crystal, symmetry, system, functional, result
C₂GaNb₃, P6₃/mmc, "hafnium atom occupying a niobium lattice site (3-fold site), 1 in every 24 substituted", TM, mean density of states in a window of roughly ±0.4 eV centred on EF 0.319 states/eV per atom
W2V2S7Se, P1, "Sb substituting for V (site 1 of 2), 1 in 4", DFT (LDA), mean density of states in a window of roughly ±0.4 eV centred on EF 0.391 states/eV per atom; cell spin magnetic moment 0.000 μ_B; max. atomic spin moment ms 0.000 μ_B
Mo₇W₅, P2/m, "lead atom occupying a molybdenum lattice site (site 4 of 4), 1 in every 14 substituted", DFT-PBEsol, mean density of states in a window of roughly ±0.4 eV centred on EF 0.572 states/eV per atom
YB4, P4/mbm, "Ga substituting for B (site 1 of 3), 1 in 32", HSEsol, mean density of states in a window of roughly ±0.4 eV centred on EF 0.102 states/eV per atom